First-principles data

## proton bound to O at the head-to-tail 90° domain wall on (011) in polar orthorhombic (Pca21) Hf0.5Zr0.5O2, a twin that exchanges b and c, by the operation (a,c,b), cations ordered in planes that alternate along a, charge +1, defect at (0.25, 0.75, 0.75) of the non-polar parent's cell, 3-fold O site, one defect per 75 Å² of wall
LDA on r2SCAN+rVV10 geometries results
remark: not checked against measurements; the periodic cell distorts the wall's potential step; uncorrected for its images' field, which can attract the wall
unsigned energy difference of the defect between the two domains: 0.000 eV